Simulation summary

monoclinic ordered In0.25Ga0.25Al0.5N [Cm, #8]
functional: PBEsol
theoretical band-gap energy: 1.69 eV